1. hexagonal La2O3 (P-3m1), F on O's site next to Zr on La's site, charge -1, spin 1/2, on the O site with 6 La at a mean 2.73 Å, about C1 symmetry, nucleus: La with 7 O at 2.31 to 2.74 Å, 3.85 Å from the atom with the most spin: HSE06 hybrid DFT (remark: the cell is far too small for this state; the isotropic part lacks core polarization) smallest-magnitude principal value of the ¹³⁹La hyperfine tensor 22.0 MHz, intermediate-magnitude principal value of the HFC tensor A(¹³⁹La) 23.0 MHz, largest-magnitude principal value of the ¹³⁹La hyperfine tensor 23.3 MHz